1. carbon-doped oxide (SiCOH) with one CH3 per Si (amorphous Si22C22O33H66 model), reaction Si-CH3 + H2O → Si-OH + CH4 of one molecule with one Si-CH3 bond, scission of a representative 1.84 Å bond, with 3 O and 1 C around the attacked silicon and 3 H and 1 Si around the leaving carbon, whose other bonds lie 111°, 111° and 111° from it: rev-vdW-DF2 on r²SCAN+rVV10 geometries (remark: not checked against measurements; the glass is a bond-switching model) encounter complex energy relative to the infinitely separated molecule and glass -0.52 eV
2. Nb2SnC MAX phase in P63/mmc: DFT-r2SCAN (remark: not checked against measurements) Fermi surface area (both spin channels included) 26.5 Å⁻², Fermi velocity averaged over the Fermi surface 7.18 ×10⁵ m/s, electronic density of states at the Fermi energy, N(EF) 0.401 states/(eV atom)
3. amorphous Si3N4 with 4.3 × 10¹⁴ F/cm² and 4.3 × 10¹⁴ NH/cm², Mo(CO)6 adsorbed, supercell area 1.16 nm², p_gas = 10 Pa: transition-state theory on optB88-vdW//r²SCAN+rVV10 (remark: not checked against measurements; one patch of a glass that a learned potential made; the slab has a lower form) common logarithm of the fraction of sites occupied by the intact molecule at equilibrium at 250 °C, disregarding reactions -6.8
4. wurtzite GaN in P63mc, O_i, charge -1, spin 1/2, about Cs symmetry, nucleus: Ga with 5 N at 1.97 to 2.27 Å, 2.27 Å from the atom with the most spin: DFT-HSE06 (remark: this charge is never the stable one) ⁶⁹Ga nuclear quadrupole coupling eQV_zz/h 11.7 MHz, quadrupole asymmetry parameter 0.38, Voronoi spin population of the atom 0.007 electrons, s-projected spin magnetization within the atom's PAW sphere -0.005 electrons, local p-channel spin population (PAW-sphere projection) -0.001 electrons, integrated d spin density inside the atomic PAW sphere 0.011 electrons
5. SiCl3CH3(ads) → CH3(ads) + SiCl3(ads) on hexagonal MoSi2(10-11) (Si termination): r²SCAN+rVV10//rev-vdW-DF2 (remark: not checked against measurements) reaction energy for separately adsorbed reactants and products -0.29 eV
6. reaction Mo(N(CH3)2)4* + H* → Mo(N(CH3)2)3* + HN(CH3)2* on Mo/N-terminated β-Mo2N(001): harmonic transition-state theory on RPBE//rev-vdW-DF2 (remark: a lower path, on which other bonds change too, may exist) log10 of the site-normalized forward rate constant in s⁻¹ at unit coverages, 200 °C 0.2, log10 of the site-normalized forward rate constant in s⁻¹ at unit coverages, 300 °C 2.6, log10 of the site-normalized forward rate constant in s⁻¹ at unit coverages, 400 °C 4.2, log10 of the reverse rate coefficient in s⁻¹ per surface site at 300 °C, for unit coverages of the reacting species -14.0
7. gas-phase dissociative ionization e⁻ + BCpCl2 → BCl2 + Cp⁺ + 2 e⁻: ωB97M-V//ωB97X-D3(BJ) (remark: not checked against measurements) minimum energy thermochemically required for the reaction at 0 K 12.01 eV
8. clean Ge(001)-2×1 with −1.5% in-plane biaxial strain, reaction SiH4(g) → SiH3* + H* (dissociative adsorption) at the two atoms of one dimer (bare Ge and bare Ge), periodic surface cell, 2.48 nm²: HSE06-D3(BJ)//r²SCAN+rVV10 (remark: r2SCAN+rVV10 missed its lab check on barriers) activation barrier relative to the adsorbed state 0.71 eV, apparent barrier referenced to separated reactants 0.24 eV, reverse barrier 1.78 eV, overall reaction barrier, maximum energy rise from any state to a subsequent state 0.71 eV
9. (CH3)2NNH2 on the (111) surface of iridium precovered with 9.7 fluorine atoms per nm², cell cross-section 1.03 nm^2: optB88-vdW//rev-vdW-DF2 (remark: the same calculation in rev-vdW-DF2 missed its lab check on clean surfaces) adsorbate binding energy (negative = attractive) -3.90 eV, change in adsorbate binding energy from the clean surface (positive = weakened, negative = strengthened) -2.07 eV
10. isolated Cu adatom on 2 ML of pseudomorphic Ag on Mo(110): r²SCAN+rVV10 (remark: the added element's arrangement is assumed) closest Ag separation at the energetically most favourable adsorption site 2.55 Å, adatom z coordinate at its ground-state site, with the clean surface's topmost atom at z = 0 1.72 Å, Bader charge at the lowest-energy site 0.05 e, unsigned Hirshfeld spin moment of the adatom in its ground-state adsorption site 0.00 Bohr magnetons
11. pseudomorphic Au on Mg(0001), 2 monolayers: r²SCAN+rVV10 workfunction 5.12 eV, shortest distance between the first layer and substrate Mg atoms 2.69 Å, abs(μ_spin) per atom (Hirshfeld, top layer) 0.00 Bohr magnetons, d-band center of the top layer relative to the Fermi level -3.28 eV
12. wurtzite GaN co-doped with Zn (25% of cation sites) and W (8.33% of cation sites), cell and ions relaxed to zero stress, single Ga32Zn12W4N48 SQS cell: r²SCAN+rVV10 average effective coordination number of Ga 3.8, mean bond distance of Ga to its bonded neighbours 1.940 Å, average effective coordination number of W 3.9, mean bond distance of W to its bonded neighbours 1.873 Å, average effective coordination number of Zn 3.7, mean bond distance of Zn to its bonded neighbours 2.008 Å
13. hydrolytic cleavage of the silicon–nitrogen bond of the SiCN model compound Si(NH2)3-NHCH3 by H2O in an aqueous medium, pure water, 3 explicit water molecules added, via the associative pathway: ωB97M-V/SMD//B3LYP-D4 (remark: this method missed its lab check; the change with temperature is unreliable; ωB97M-V's Si-N barriers are far below those from measured etch rates) Gibbs free energy barrier at 80 °C (largest rise from the reactants or any preceding minimum) 72.2 kJ mol⁻¹, log10 of the Eyring rate constant per bond (s⁻¹) in pure water at 80 °C 2.2, Gibbs free energy barrier at 160 °C (largest rise from the reactants or any preceding minimum) 85.4 kJ mol⁻¹, log10 of the Eyring rate constant per bond (s⁻¹) in pure water at 160 °C 2.7
14. antipolar orthorhombic (Pbca) ZrO2 co-doped with 6.25 cat.% Y and 6.25 cat.% Ta, Zr28Y2Ta2O64 SQS supercell, one configuration, matched to the polar phase's (001) plane at +2% biaxial strain, own lowest-energy orientation: DFT-r2SCAN (remark: not checked against measurements) pseudocubic lattice parameter, shortest axis 4.972 Å, intermediate pseudocubic lattice constant 5.181 Å, longest cell edge in the pseudocubic setting 5.396 Å
15. PbZrO3 with the perovskite structure, R3c, cell relaxed at zero pressure, pseudocubic frame with a ≤ b ≤ c: DFT-PBEsol (remark: the same calculation in PBEsol on the r2SCAN+rVV10 structure missed its lab check) ε∞,aa 6.25, electronic dielectric constant ε∞ along b 6.26, electronic (ion-clamped) permittivity along c 6.26
16. Ru(0001) surface with a 1/4 ML p(2×2) oxygen adlayer in hcp hollow sites, C atom (in C3H9Si; bonded to 3 H and Si; one of 3 alike) of reacted SiHMe3 (split into C3H9Si (on O) and H (on Ru)), θ = 0.99 nm⁻²: r²SCAN ΔSCF on r²SCAN+rVV10 geometries (remark: its lab check passed, but had no case like this; other products may be lower; the hole is probably overscreened in this small cell) C 1s core-electron binding energy (CEBE) from EF on a scale anchored to one measured line 284.15 eV
17. clean Si(001)-2×1, with one Sn atom in the nearest like top site that isn't bonded to the site, reaction PH3(g) → PH2* + H* (dissociative adsorption) at the two atoms of one dimer (bare Si and bare Si), 2.36 nm² cell: transition-state theory on rev-vdW-DF2//r²SCAN+rVV10 (remark: r2SCAN+rVV10 missed its lab check on barriers) log10(rate/s⁻¹) per free site from the gas at 1 Torr, 400 °C 4.8, log10(rate/s⁻¹) per free site from the gas at 1 Torr, 600 °C 4.3, log10(rate/s⁻¹) per free site from the gas at 1 Torr, 800 °C 4.0, log10(rate/s⁻¹) per free site from the gas at 1 Torr, 1000 °C 3.8
18. polar Pca2₁ ZrO2 with anion-site N at 3.12% and charge-compensating O vacancies at 1.56% of the O sites, Zr32O61N2 simulation cell under stress-free conditions, homogeneous 180° switching with the roles of the ferroelectric and spacer layers reversed: DFT (LDA) (remark: the same calculation in r2SCAN+rVV10 missed its lab check; real films switch at far lower fields) intrinsic coercive field from max. dE/dP along the path, forward switching 11.4 MV/cm, homogeneous-switching coercive field from the path's steepest slope, backward 6.9 MV/cm
19. amorphous InGaZnO4 quenched at 270 K/ps, O atom (bonded to 1 In and 2 Ga; to 2 Ga and 1 Zn without the defect; 2.66 Å from the defect) at interstitial H (charge +1; as a hydroxyl; nearest metals Ga at 2.4 Å, Zn at 2.4 Å, Zn at 2.6 Å, Zn at 2.9 Å and Zn at 3.2 Å): DFT-r2SCAN (remark: such values missed their lab check; a learned potential made the glass) NQCC C_Q for ¹⁷O 4.94 MHz, η (EFG) 0.46
20. a-SiO2 slab with 4.1 surface OH per nm², reaction O-H* + MoCl5 → O-MoCl4* + HCl at a full inhibitor layer of 2,2,6,6-tetramethyl-3,5-heptanedione (enol) (bound by Hthd + OH* → C11H19O2* + H2O; 1.4 per nm²), less one molecule per cell,, supercell area 1.45 nm², p_gas = 10 Pa: transition-state theory on HSE06-D3(BJ)//r²SCAN+rVV10 (remark: not checked against measurements; from a constrained structure, not a true saddle; one patch of a glass that a learned potential made; the products lie above the transition state; the slab has a lower form; with estimated vibrations) Arrhenius activation energy Ea with the adsorbed state as initial state, T = 400 °C 0.56 eV, decadic logarithm of the rate coefficient in s⁻¹ for reaction out of the adsorbed state at 400 °C 9.0, log10 of the fraction of impinging molecules that react at 400 °C -0.1
21. rutile TiO2 supercell (8 formula units) containing 1 oxygen vacancy and 2 Ga substituting for Ti, pseudomorphic (110) film on RuO2, lowest-energy arrangement identified, space group P1, parent rutile axes, a ≤ b, single-domain constant-strain response at 0 K: DFT-PBEsol (remark: the same calculation in r2SCAN+rVV10 missed its lab check; for one orientation of the dopants; the cell is polar, so this may be a frozen ferroelectric's response; undoped rutile TiO2 comes out much too soft) isotropic average of the static dielectric tensor 73.3, out-of-plane static dielectric constant 81.5, static dielectric constant along a 60.9, zero-frequency dielectric constant for E ∥ b 84.3, static relative permittivity along the c axis 74.8
22. AlN(10-10) (clean surface), etch step *NH + HBr(g) → Br (on 1 Al) + *NH-H (HBr splitting its H-Br bond; once the site has reacted with 1 HBr), supercell cross-section 0.93 nm²: r²SCAN+rVV10 change Δp in the outward component of the cell's electric dipole moment from the starting surface to the final state with products adsorbed -0.18 e Å
23. gas-phase dissociation ZrCl(OMe) → Zr(OMe) + Cl: PBE0-D3(BJ)//ωB97X-D3(BJ) (remark: not checked against measurements; a ground state's spin is unsure) energy required to break the bond at T = 0 K 5.32 eV
24. bixbyite In2O3 in Ia-3, Sc_In, +1 charge state, spin-1/2, at the In site with 6 O neighbors at an average distance of 2.19 Å, near-C1 symmetry: PBEsol on HSE06 geometries total spin-up minus spin-down population of the In atoms -0.01 electrons, total spin-up minus spin-down population of the O atoms 1.02 electrons, total spin-up minus spin-down population of the Sc atoms -0.01 electrons